Simulation summary

HSE06+D3 gives RuSe2 (Pa-3) a computed direct gap Eg^dir of 1.60 eV.